Relaxed structures from a DFT study of an Al vacancy near the interface of Si3N4 on the polar faces of Al0.25Ga0.75N

They can include metastable forms and reference structures, such as a clean host or a free molecule. Learned potentials proposed many of the starting structures, and made any amorphous part.

A periodic cell (Al19Ga55H21N146Si50, charge +3), relaxed in r2SCAN:
291
Lattice="11.4786 0 0 -0.4415 11.4701 0 -0.3003 -0.2072 23.7841" pbc="T T T"
H 7.236 10.383 0.025
N 10.2 1.2 0.476
N 0.036 6.618 0.535
N 9.174 4.394 0.678
N 6.989 1.964 0.83
N 3.831 2.698 0.845
N 0.746 3.514 0.837
N 6.096 5.009 0.763
N 2.104 8.881 0.806
N 10.552 9.675 0.8
N 4.303 11.079 0.78
N 8.313 7.354 0.915
N 1.647 0.414 0.965
N 3.09 5.778 0.967
N 5.24 8.035 0.987
N 7.462 10.439 1.011
Ga 8.753 2.485 1.219
Al 0.405 1.674 1.34
Ga 1.774 7.031 1.347
Ga 10.156 7.848 1.309
Al 9.255 10.976 1.286
Ga 6.513 0.27 1.438
Ga 3.366 0.884 1.444
Ga 5.679 3.177 1.381
Ga 2.563 4.063 1.445
Ga 10.949 4.863 1.385
Ga 7.841 5.551 1.426
Al 4.761 6.212 1.388
Ga 3.844 9.354 1.444
Al 0.825 10.182 1.386
Ga 7.041 8.646 1.486
N 9.227 10.931 3.219
N 0.363 1.739 3.268
N 8.788 2.503 3.25
N 10.961 4.831 3.306
N 1.729 7.084 3.338
N 10.105 7.834 3.283
N 0.852 10.065 3.292
N 6.503 0.178 3.414
N 3.514 0.902 3.433
N 5.654 3.307 3.361
N 2.578 4.02 3.407
N 7.822 5.538 3.364
N 4.818 6.294 3.366
N 3.871 9.295 3.412
N 6.954 8.609 3.459
Al 5.206 8.062 3.564
Ga 1.679 0.418 3.898
Ga 10.102 1.239 3.918
Ga 6.999 2.006 3.895
Ga 0.796 3.501 3.945
Ga 9.206 4.272 3.931
Al 6.099 5.03 3.947
Al 3.014 5.803 3.868
Ga 8.352 7.32 3.937
Ga 10.553 9.642 3.912
Ga 7.475 10.448 3.934
Ga 3.903 2.721 3.982
Ga -0.03 6.592 3.976
Al 2.093 8.824 4.016
Ga 4.339 11.062 4.061
N 6.115 5.031 5.845
N 2.979 5.819 5.821
N 1.994 8.79 5.83
N 1.693 0.444 5.893
N 10.104 1.248 5.882
N 6.995 1.956 5.887
N 3.903 2.71 5.941
N 0.764 3.527 5.911
N 9.241 4.302 5.891
N -0.039 6.515 5.936
N 8.35 7.346 5.887
N 10.509 9.66 5.872
N 7.455 10.492 5.904
N 4.403 11.005 6.141
Ga 8.777 2.514 6.51
Ga 5.677 3.205 6.542
Ga 2.529 3.995 6.518
Al 10.975 4.785 6.514
Ga 7.888 5.55 6.503
Al 1.712 7.125 6.462
Ga 10.188 7.87 6.514
Ga 0.863 10.102 6.508
Ga 9.28 10.962 6.542
Al 6.649 0.256 6.572
Ga 3.391 0.961 6.617
Ga 0.387 1.729 6.559
Ga 4.668 5.976 6.588
Ga 7.336 8.759 6.584
N 4.48 9.724 6.733
N 4.313 9.606 7.991
N 6.587 0.28 8.447
N 8.772 2.525 8.447
N 10.999 4.789 8.411
N 7.837 5.568 8.427
N 4.831 6.344 8.428
N 1.74 7.113 8.374
N 7.005 8.645 8.424
N 3.401 1.058 8.549
N 0.421 1.712 8.528
N 5.634 3.314 8.488
N 2.612 4.039 8.476
N 10.127 7.925 8.46
N 0.839 10.219 8.513
N 9.217 10.942 8.489
Al 5.297 8.09 8.947
Ga 9.214 4.319 9.044
Ga -0.061 6.576 9.033
Ga 8.364 7.342 9.04
Ga 10.096 1.264 9.132
Ga 7.013 2.061 9.126
Al 3.897 2.809 9.131
Al 6.14 5.041 9.072
Ga 2.994 5.83 9.124
Ga 7.453 10.467 9.133
Ga 4.345 11.31 9.081
Al 1.704 0.475 9.2
Ga 0.842 3.522 9.154
Ga 1.849 8.8 9.214
Ga 10.525 9.719 9.215
N 5.193 8.128 10.815
N 6.127 5.028 10.941
N -0.011 6.655 10.944
N 8.344 7.398 10.923
N 3.908 2.785 11.012
N 9.195 4.332 10.954
N 2.97 5.857 11.04
N 4.267 11.06 10.97
N 1.678 0.464 11.1
N 10.065 1.311 11.062
N 7.04 2.01 11.073
N 0.821 3.508 11.139
N 2.174 8.82 11.076
N 7.433 10.432 11.057
N 10.556 9.771 11.215
Ga 6.47 0.197 11.613
Al 8.791 2.6 11.603
Ga 10.967 4.877 11.556
Ga 7.864 5.635 11.608
Ga 4.785 6.297 11.559
Ga 10.103 7.915 11.624
Ga 6.98 8.615 11.559
Al 3.933 9.287 11.597
Ga 3.459 0.989 11.727
Al 0.346 1.721 11.678
Ga 5.668 3.252 11.67
Al 1.667 7.061 11.71
Ga 2.604 4.064 11.815
Ga 9.132 11.049 11.811
Ga 0.928 10.153 11.928
H 0.221 1.49 13.245
H 3.656 1.097 13.285
N 6.088 0.036 13.426
N 8.947 2.962 13.396
N 5.003 6.133 13.443
N 6.971 8.291 13.428
N 10.793 5.216 13.463
N 8.072 5.784 13.505
N 9.99 7.832 13.5
N 4.058 8.713 13.524
N 1.389 7.171 13.55
N 5.581 3.163 13.732
N 2.953 4.3 13.664
N 9.03 0.001 13.804
N 1.572 9.848 13.81
H -0.02 4.546 13.896
H 4.261 9.646 13.926
H 6.552 3.417 13.955
Si 9.147 4.581 13.957
Si 8.391 7.432 14.016
Si 5.486 7.638 14.048
Si -0.217 6.855 14.136
Si 4.555 4.68 14.224
H 0.448 2.656 14.31
Si 2.385 8.358 14.323
H 9.327 10.981 14.374
Si 5.626 1.366 14.486
Si 6.959 11.193 14.492
Si 8.851 1.738 14.58
N 0.55 3.408 15.001
Si 2.172 3.912 15.133
Si 0.893 10.619 15.116
N 7.275 1.395 15.152
N 1.528 0.82 15.377
N 10.667 10.66 15.528
N 9.201 4.329 15.617
N 3.378 2.753 15.704
N 5.686 7.671 15.749
N 8.459 7.872 15.712
N 4.664 0.481 15.772
N 10.104 1.848 15.773
N 6.586 10.186 15.786
N 4.711 4.855 15.948
N -0.387 6.803 15.875
Si 10.62 3.469 16.04
N 2.813 8.06 15.996
Si -0.097 0.816 16.148
Si 3.025 1.193 16.147
H 9.032 5.112 16.236
N 1.949 5.27 16.248
Si 7.033 8.601 16.305
N 1.279 10.022 16.743
Si 4.544 3.36 16.847
Si 9.799 7.593 16.757
Si 4.371 7.94 16.752
Si 5.268 10.874 16.788
H 6.443 2.092 16.95
Si 0.499 5.761 17.015
Si 3.44 5.407 17.061
Si -0.373 10.201 17.152
N 4.241 9.587 17.386
N 11.079 4.218 17.478
Si 2.507 9.178 17.459
N 5.7 2.381 17.592
H 6.803 6.049 17.696
N 2.595 1.362 17.791
N 10.292 8.922 17.796
N -0.144 0.318 17.864
N 9.393 6.438 17.943
N 6.851 0.126 18.036
N 4.052 6.715 17.955
N 7.077 8.773 18.014
N 3.493 4.016 18.057
H 2.033 0.626 18.192
N 0.602 6.757 18.447
H 8.745 2.145 18.508
Si 7.923 5.994 18.651
Si 7.37 10.366 18.744
Si 2.669 2.742 18.795
Si 10.062 3.89 18.916
Si 5.916 1.28 19.018
N 9.643 2.209 18.983
N 8.353 4.431 19.199
Si 10.562 6.517 19.228
N 2.107 8.856 19.192
Si 10.358 0.686 19.275
N 8.976 10.675 19.367
Si 10.108 9.3 19.502
Si 6.497 8.125 19.576
Si 4.268 6.284 19.681
N 4.981 -0.064 19.823
N 1.295 3.031 19.828
Si 1.603 7.275 19.796
N 10.927 4.985 19.942
N 3.806 2.307 19.986
N 5.421 4.909 20.039
N 2.561 5.865 20.133
N 7.493 6.862 20.106
N 4.89 7.927 20.133
N 6.397 2.478 20.243
N 9.895 7.774 20.178
N 6.639 9.753 20.183
Si 7.107 4.046 20.29
N 2.142 0.32 20.367
Si 1.713 10.066 20.439
Si 1.127 4.659 20.467
N -0.03 9.889 20.46
Si 3.773 0.745 20.649
Si 4.89 3.372 20.617
Si 4.78 9.73 20.662
Si 1.127 1.597 20.905
N 10.987 0.938 20.997
H -0.39 10.702 20.975
Si 8.688 7.373 21.323
N 0.703 7.374 21.424
H 0.16 8.238 21.381
N 3.135 9.872 21.542
Si 7.262 10.083 21.778
N 8.367 0.275 22.019
N 7.346 4.32 22.037
N 0.778 4.829 22.188
N 9.54 6.028 22.223
N 8.198 8.734 22.204
H 7.551 0.84 22.284
N 4.072 0.941 22.336
Si 9.806 1.256 22.35
N 4.503 3.645 22.281
N 5.532 10.135 22.283
N 1.663 2.289 22.403
N 10.105 3.035 22.38
H 5.464 6.152 22.424
Si -0.168 6.239 22.483
Si 8.957 4.403 22.677
Si 5.766 4.747 22.777
Si 4.047 10.827 22.797
Si 3.415 2.406 22.894
Si 0.367 3.348 22.889
H 1.873 8.654 23.567
H 10.184 9.436 23.559
H 7.969 7.306 23.683
H 4.973 7.894 23.745

A periodic cell (Al19Ga55H21N146Si50, charge +3), relaxed in r2SCAN:
291
Lattice="11.4786 0 0 -0.4415 11.4701 0 -0.3003 -0.2072 23.7841" pbc="T T T"
H 7.472 10.236 0.015
N 10.219 1.207 0.481
N 0.061 6.643 0.557
N 9.194 4.418 0.683
N 7.022 2.004 0.806
N 3.842 2.731 0.832
N 0.76 3.534 0.844
N 6.105 5.036 0.761
N 2.143 8.9 0.843
N 10.606 9.685 0.845
N 4.327 11.086 0.789
N 8.33 7.373 0.918
N 5.278 8.036 0.892
N 1.648 0.417 1.027
N 3.107 5.823 1.002
N 7.527 10.414 1.009
Ga 8.788 2.514 1.212
Ga 6.604 0.275 1.305
Al 0.411 1.702 1.349
Ga 10.161 7.859 1.324
Al 9.302 10.981 1.315
Ga 3.376 0.923 1.377
Ga 5.701 3.209 1.367
Ga 2.578 4.105 1.447
Ga 10.968 4.892 1.392
Ga 7.852 5.576 1.431
Al 4.789 6.267 1.443
Ga 1.796 7.063 1.389
Ga 3.928 9.297 1.422
Al 0.874 10.176 1.444
Ga 7.018 8.625 1.528
N 8.825 2.531 3.244
N 9.283 10.943 3.243
N 0.378 1.774 3.281
N 5.683 3.329 3.344
N 10.999 4.872 3.316
N 10.136 7.852 3.297
N 6.592 0.213 3.354
N 3.518 0.965 3.406
N 2.596 4.063 3.41
N 7.849 5.557 3.363
N 4.853 6.336 3.365
N 1.784 7.164 3.44
N 6.983 8.621 3.439
N 3.951 9.324 3.403
N 0.928 10.069 3.386
Ga 4.394 11.138 3.648
Ga 1.69 0.46 3.874
Ga 10.118 1.256 3.929
Ga 7.035 2.045 3.868
Ga 9.231 4.309 3.929
Al 3.075 5.84 3.906
Ga 10.589 9.64 3.925
Ga 7.516 10.417 3.928
Ga 3.933 2.784 3.958
Ga 0.821 3.539 3.958
Al 6.115 5.068 3.961
Ga 0.001 6.63 3.998
Ga 8.363 7.345 3.968
Al 5.265 8.072 4.021
Al 2.237 8.887 4.04
N 6.124 5.023 5.849
N 3.017 5.85 5.848
N 1.676 0.465 5.878
N 10.093 1.225 5.891
N 7.015 1.985 5.863
N 3.917 2.767 5.912
N 0.786 3.554 5.923
N 9.278 4.328 5.887
N 8.367 7.37 5.909
N 5.269 8.053 5.864
N 10.606 9.634 5.887
N 7.486 10.437 5.889
N 0.016 6.587 5.957
N 2.381 8.893 6.125
Ga 8.809 2.559 6.504
Ga 5.693 3.272 6.54
Ga 2.561 4.098 6.531
Al 10.997 4.824 6.526
Ga 7.881 5.572 6.487
Ga 4.796 6.32 6.498
Ga 6.968 8.631 6.488
Ga 9.287 10.897 6.547
Al 6.953 0.323 6.608
Ga 0.332 1.78 6.57
Al 1.754 7.042 6.565
Ga 10.128 7.863 6.551
Ga 0.815 10.201 6.625
Ga 3.189 1.222 6.659
N 3.554 9.428 6.735
N 3.703 9.303 8.101
N 6.511 0.202 8.378
N 8.734 2.49 8.438
N 10.971 4.771 8.415
N 7.809 5.548 8.42
N 1.686 7.043 8.421
N 6.911 8.632 8.427
N 3.391 1.003 8.516
N 0.399 1.693 8.525
N 5.615 3.277 8.484
N 2.596 3.988 8.482
N 4.796 6.295 8.457
N 10.086 7.907 8.483
N 0.806 10.192 8.548
N 9.19 10.91 8.485
Ga 9.179 4.309 9.04
Ga 8.293 7.346 9.018
Al 5.219 8.038 8.965
Ga 4.291 11.148 8.992
Ga 10.064 1.231 9.131
Ga 6.965 2.025 9.116
Al 3.895 2.783 9.139
Al 6.097 5.03 9.056
Ga 3.005 5.788 9.125
Ga -0.09 6.569 9.06
Ga 2.022 8.795 9.142
Ga 7.423 10.375 9.108
Al 1.665 0.444 9.217
Ga 0.819 3.513 9.16
Ga 10.508 9.679 9.236
N 5.157 8.099 10.838
N 9.168 4.305 10.95
N 6.102 4.993 10.939
N 8.309 7.376 10.914
N 4.24 11.014 10.911
N 3.883 2.749 11.01
N 2.941 5.824 11.047
N -0.048 6.629 10.963
N 7.405 10.408 11.036
N 1.651 0.441 11.098
N 10.041 1.287 11.056
N 7.012 1.972 11.053
N 0.795 3.483 11.141
N 2.15 8.795 11.065
N 10.526 9.748 11.222
Ga 6.436 0.158 11.582
Al 8.764 2.575 11.594
Ga 10.937 4.853 11.559
Ga 7.834 5.614 11.598
Ga 4.757 6.267 11.558
Ga 10.065 7.887 11.621
Ga 6.946 8.587 11.553
Al 3.897 9.254 11.604
Ga 3.441 0.95 11.702
Al 0.32 1.699 11.681
Ga 5.647 3.226 11.662
Al 1.641 7.048 11.696
Ga 2.577 4.043 11.817
Ga 9.102 11.023 11.8
Ga 0.91 10.106 11.908
H 0.192 1.474 13.247
H 3.637 1.035 13.259
N 6.066 0.02 13.403
N 8.917 2.943 13.389
N 4.986 6.115 13.444
N 6.951 8.28 13.429
N 10.768 5.195 13.466
N 8.048 5.767 13.5
N 1.369 7.152 13.548
N 9.966 7.813 13.499
N 4.036 8.695 13.533
N 5.559 3.14 13.725
N 2.934 4.278 13.665
N 9.01 -0.019 13.793
N 1.551 9.83 13.805
H 6.532 3.394 13.944
H -0.044 4.529 13.899
H 4.235 9.627 13.937
Si 9.12 4.564 13.953
Si 8.369 7.415 14.012
Si 5.466 7.621 14.046
Si -0.238 6.839 14.13
Si 4.536 4.664 14.222
H 0.43 2.648 14.315
Si 2.361 8.34 14.322
H 9.308 10.96 14.36
Si 5.609 1.348 14.472
Si 6.938 11.169 14.472
Si 8.83 1.718 14.572
N 0.533 3.396 15.01
N 7.253 1.37 15.138
Si 2.156 3.901 15.137
Si 0.88 10.611 15.107
N 1.516 0.812 15.372
N 10.654 10.655 15.523
N 9.176 4.316 15.617
N 3.363 2.744 15.709
N 5.67 7.658 15.749
N 8.442 7.857 15.711
N 4.649 0.471 15.763
N 10.082 1.838 15.767
N 6.568 10.173 15.777
N 4.698 4.845 15.945
N -0.401 6.794 15.873
Si 10.598 3.461 16.042
N 2.794 8.052 15.999
Si -0.111 0.813 16.137
Si 3.011 1.184 16.147
H 9.007 5.105 16.227
N 1.937 5.26 16.251
Si 7.017 8.589 16.301
Si 4.355 7.934 16.749
N 1.267 10.022 16.739
Si 4.532 3.353 16.845
Si 9.786 7.588 16.753
Si 5.256 10.867 16.778
H 6.427 2.081 16.939
Si 0.487 5.758 17.013
Si 3.43 5.401 17.06
Si -0.384 10.2 17.145
N 4.229 9.583 17.382
N 11.062 4.217 17.477
Si 2.494 9.175 17.453
N 5.691 2.374 17.587
H 6.793 6.056 17.713
N 2.588 1.356 17.797
N 10.281 8.921 17.791
N -0.155 0.319 17.857
N 9.385 6.441 17.948
N 6.843 0.123 18.026
N 4.042 6.711 17.954
N 7.069 8.771 18.01
N 3.487 4.011 18.06
H 2.022 0.623 18.197
N 0.596 6.756 18.447
H 8.741 2.148 18.501
Si 7.917 6 18.661
Si 7.365 10.365 18.732
Si 2.659 2.741 18.797
Si 10.055 3.893 18.918
Si 5.917 1.279 19.01
N 9.634 2.212 18.986
N 8.35 4.436 19.204
Si 10.556 6.521 19.229
N 2.1 8.86 19.19
Si 10.351 0.689 19.268
N 8.969 10.677 19.362
Si 10.103 9.304 19.495
Si 6.493 8.131 19.576
Si 4.265 6.289 19.678
N 4.974 -0.052 19.82
N 1.284 3.036 19.829
Si 1.6 7.279 19.793
N 10.921 4.989 19.946
N 3.787 2.32 20.004
N 5.422 4.916 20.031
N 2.556 5.869 20.133
N 7.494 6.875 20.118
N 4.885 7.933 20.13
N 6.39 2.481 20.238
N 9.898 7.781 20.18
N 6.631 9.764 20.174
Si 7.107 4.047 20.294
N 2.136 0.326 20.374
Si 1.706 10.071 20.434
Si 1.121 4.667 20.467
N -0.036 9.898 20.452
Si 4.888 3.383 20.609
Si 3.766 0.753 20.653
Si 4.775 9.74 20.653
Si 1.121 1.605 20.905
N 10.983 0.945 20.996
H -0.397 10.71 20.968
Si 8.691 7.396 21.33
N 0.708 7.388 21.427
H 0.158 8.247 21.378
N 3.13 9.88 21.539
Si 7.254 10.112 21.764
N 8.363 0.302 22.011
N 7.355 4.327 22.039
H 7.547 0.881 22.237
N 0.781 4.842 22.193
N 9.552 6.052 22.238
N 8.204 8.771 22.196
N 4.062 0.948 22.346
Si 9.809 1.27 22.343
N 4.513 3.661 22.276
N 5.53 10.157 22.27
N 1.66 2.295 22.408
N 10.11 3.046 22.386
H 5.479 6.165 22.4
Si -0.154 6.258 22.494
Si 8.966 4.422 22.68
Si 5.775 4.769 22.779
Si 4.046 10.829 22.791
Si 3.42 2.432 22.88
Si 0.37 3.362 22.893
H 1.882 8.663 23.601
H 10.281 9.465 23.602
H 7.979 7.325 23.689
H 5.022 7.877 23.654

A periodic cell (Al19Ga55H21N146Si50, charge +2, net moment 1 μB), relaxed in r2SCAN:
291
Lattice="11.4786 0 0 -0.4415 11.4701 0 -0.3003 -0.2072 23.7841" pbc="T T T"
H 7.233 10.301 0.044
N 10.186 1.22 0.474
N 0.037 6.652 0.536
N 9.169 4.429 0.681
N 6.981 2.006 0.829
N 3.825 2.74 0.835
N 0.744 3.545 0.835
N 6.08 5.062 0.775
N 2.123 8.922 0.838
N 10.549 9.701 0.803
N 4.297 11.101 0.788
N 8.288 7.403 0.935
N 5.231 8.077 0.944
N 1.628 0.443 0.954
N 3.108 5.832 0.975
N 7.447 10.435 1.026
Ga 8.749 2.522 1.224
Al 0.391 1.707 1.34
Ga 10.135 7.877 1.318
Al 9.237 10.988 1.294
Ga 6.523 0.297 1.406
Ga 3.351 0.923 1.402
Ga 5.674 3.23 1.386
Ga 2.566 4.123 1.442
Ga 10.948 4.899 1.388
Ga 7.832 5.595 1.435
Ga 1.781 7.071 1.364
Al 0.824 10.206 1.389
Al 4.764 6.306 1.469
Ga 3.882 9.358 1.507
Ga 6.97 8.647 1.581
N 8.789 2.542 3.245
N 9.214 10.959 3.223
N 0.345 1.781 3.261
N 10.959 4.868 3.304
N 1.726 7.133 3.35
N 10.094 7.862 3.288
N 0.838 10.104 3.293
N 6.515 0.236 3.404
N 3.471 0.995 3.387
N 5.652 3.369 3.358
N 2.566 4.087 3.401
N 7.817 5.573 3.368
N 4.817 6.401 3.426
N 6.916 8.637 3.509
N 3.871 9.379 3.464
Ga 1.654 0.457 3.874
Ga 10.089 1.264 3.919
Ga 6.999 2.067 3.889
Ga 0.795 3.542 3.946
Ga 9.202 4.313 3.933
Al 3.026 5.864 3.909
Ga 10.54 9.666 3.916
Ga 3.895 2.803 3.961
Al 6.082 5.104 3.976
Ga -0.032 6.63 3.984
Ga 8.333 7.358 3.965
Al 2.09 8.877 4.024
Ga 7.463 10.456 3.95
Ga 4.316 11.19 3.959
Al 5.167 8.158 4.066
N 1.981 8.8 5.838
N 1.689 0.462 5.864
N 10.098 1.242 5.881
N 7.005 2.009 5.876
N 3.903 2.793 5.911
N 0.775 3.547 5.91
N 9.25 4.314 5.891
N 6.104 5.085 5.867
N 2.998 5.862 5.851
N -0.047 6.532 5.942
N 8.345 7.362 5.909
N 10.508 9.67 5.872
N 7.428 10.47 5.912
N 5.146 8.225 6.067
Al 6.71 0.3 6.529
Ga 3.374 1.061 6.521
Ga 0.379 1.75 6.544
Ga 8.792 2.533 6.504
Ga 5.676 3.287 6.523
Ga 2.548 4.08 6.516
Al 10.979 4.798 6.511
Ga 7.883 5.564 6.501
Al 1.705 7.122 6.463
Ga 10.148 7.88 6.514
Ga 7.097 8.67 6.541
Ga 0.855 10.117 6.502
Ga 9.245 10.938 6.535
Ga 4.739 6.283 6.566
N 4.455 9.29 6.721
N 4.347 9.255 8
N 6.561 0.208 8.386
N 8.772 2.489 8.444
N 11.006 4.765 8.411
N 7.847 5.536 8.435
N 1.759 7.073 8.377
N 3.438 0.973 8.462
N 0.433 1.686 8.513
N 5.648 3.259 8.476
N 2.621 3.99 8.475
N 4.848 6.245 8.496
N 10.151 7.901 8.466
N 7.038 8.601 8.456
N 0.851 10.185 8.502
N 9.222 10.918 8.485
Ga 9.218 4.293 9.038
Ga -0.041 6.555 9.028
Ga 8.387 7.319 9.031
Al 5.371 7.954 9.021
Ga 4.344 11.151 8.975
Ga 10.104 1.233 9.117
Ga 7.004 2.002 9.096
Al 3.918 2.753 9.092
Ga 0.854 3.498 9.14
Al 6.143 4.983 9.068
Ga 3.035 5.782 9.117
Ga 7.461 10.396 9.099
Al 1.718 0.437 9.154
Ga 1.895 8.769 9.184
Ga 10.538 9.69 9.2
N 0.001 6.622 10.945
N 8.363 7.36 10.927
N 5.224 8.066 10.87
N 4.281 10.992 10.9
N 7.048 1.958 11.049
N 3.916 2.732 10.981
N 9.208 4.296 10.952
N 6.146 4.971 10.951
N 2.98 5.814 11.046
N 7.443 10.398 11.039
N 1.693 0.429 11.058
N 10.079 1.281 11.052
N 0.83 3.474 11.131
N 2.188 8.782 11.063
N 10.568 9.741 11.207
Ga 10.978 4.844 11.546
Ga 6.47 0.147 11.576
Al 8.798 2.564 11.587
Ga 5.676 3.201 11.646
Ga 7.876 5.6 11.601
Ga 4.798 6.241 11.564
Ga 10.116 7.883 11.617
Ga 7.006 8.58 11.563
Al 3.949 9.236 11.585
Ga 3.478 0.932 11.672
Al 0.364 1.685 11.654
Al 1.681 7.024 11.701
Ga 2.614 4.023 11.797
Ga 9.141 11.019 11.784
Ga 0.942 10.119 11.9
H 3.668 1.026 13.234
H 0.256 1.454 13.224
N 6.09 0.009 13.401
N 8.947 2.936 13.385
N 6.983 8.274 13.437
N 10.8 5.192 13.459
N 8.081 5.763 13.504
N 5.016 6.103 13.45
N 1.397 7.149 13.547
N 9.999 7.811 13.498
N 4.063 8.688 13.524
N 5.579 3.127 13.721
N 2.957 4.27 13.655
N 9.034 -0.022 13.792
N 1.575 9.829 13.801
H 6.552 3.381 13.935
H -0.013 4.525 13.89
Si 9.152 4.556 13.947
H 4.265 9.623 13.92
Si 8.4 7.41 14.015
Si 5.494 7.613 14.044
Si -0.211 6.834 14.129
Si 4.559 4.651 14.219
H 0.454 2.637 14.309
Si 2.389 8.341 14.316
H 9.33 10.956 14.358
Si 5.631 1.339 14.465
Si 6.961 11.165 14.469
Si 8.853 1.711 14.567
N 0.554 3.386 15.003
N 7.275 1.366 15.134
Si 2.176 3.897 15.127
Si 0.898 10.604 15.105
N 1.534 0.804 15.373
N 10.673 10.648 15.524
N 9.202 4.309 15.611
N 3.379 2.74 15.704
N 5.691 7.658 15.749
N 8.465 7.857 15.713
N 4.668 0.468 15.761
N 10.104 1.831 15.764
N 6.589 10.173 15.78
N 4.714 4.839 15.943
N -0.383 6.79 15.872
Si 10.621 3.453 16.038
N 2.816 8.051 15.993
Si -0.092 0.805 16.138
Si 3.029 1.18 16.144
H 9.036 5.1 16.22
N 1.952 5.257 16.242
Si 7.038 8.589 16.302
Si 4.373 7.932 16.747
N 1.284 10.013 16.738
Si 4.543 3.349 16.844
Si 9.805 7.584 16.755
Si 5.275 10.866 16.78
H 6.438 2.078 16.942
Si 0.502 5.751 17.012
Si 3.444 5.399 17.054
Si -0.366 10.195 17.148
N 4.245 9.58 17.381
N 11.079 4.211 17.473
Si 2.511 9.171 17.455
N 5.701 2.372 17.587
H 6.809 6.05 17.7
N 2.601 1.355 17.791
N 10.296 8.918 17.793
N -0.14 0.313 17.858
N 9.397 6.434 17.945
N 4.054 6.709 17.95
N 6.851 0.124 18.032
N 7.08 8.772 18.012
N 3.494 4.009 18.053
H 2.042 0.618 18.197
N 0.606 6.753 18.443
H 8.742 2.145 18.509
Si 7.926 5.997 18.656
Si 7.371 10.365 18.741
Si 2.67 2.739 18.795
Si 10.062 3.891 18.914
Si 5.918 1.282 19.017
N 9.645 2.209 18.974
N 8.355 4.434 19.206
Si 10.566 6.519 19.229
N 2.108 8.859 19.19
Si 10.361 0.688 19.271
N 8.977 10.676 19.36
Si 10.109 9.302 19.497
Si 6.498 8.131 19.578
Si 4.271 6.287 19.678
N 4.98 -0.054 19.822
N 1.294 3.035 19.823
Si 1.605 7.277 19.794
N 10.929 4.986 19.938
N 3.804 2.315 19.991
N 5.422 4.915 20.025
N 2.563 5.868 20.129
N 7.496 6.87 20.109
N 4.888 7.933 20.128
N 6.397 2.485 20.241
N 9.897 7.779 20.175
N 6.638 9.76 20.181
Si 7.107 4.055 20.3
N 2.14 0.329 20.37
Si 1.714 10.073 20.436
Si 1.127 4.664 20.467
N -0.03 9.898 20.451
Si 4.892 3.382 20.616
Si 3.772 0.753 20.657
Si 4.78 9.742 20.663
Si 1.123 1.607 20.908
N 10.983 0.947 20.997
H -0.392 10.708 20.97
Si 8.691 7.386 21.328
N 0.705 7.383 21.416
H 0.165 8.248 21.372
N 3.135 9.886 21.538
Si 7.259 10.102 21.779
N 8.362 0.294 22.013
N 7.338 4.339 22.044
N 0.777 4.845 22.186
N 9.544 6.045 22.222
N 8.204 8.756 22.194
H 7.547 0.856 22.28
N 4.065 0.955 22.342
N 4.505 3.666 22.276
N 5.529 10.155 22.277
Si 9.8 1.274 22.356
N 1.66 2.308 22.399
N 10.099 3.053 22.378
H 5.46 6.175 22.399
Si -0.164 6.258 22.492
Si 8.951 4.425 22.684
Si 5.754 4.782 22.793
Si 4.044 10.838 22.807
Si 3.415 2.434 22.89
Si 0.363 3.367 22.89
H 1.918 8.695 23.601
H 10.181 9.461 23.563
H 7.919 7.382 23.709
H 4.966 7.935 23.707
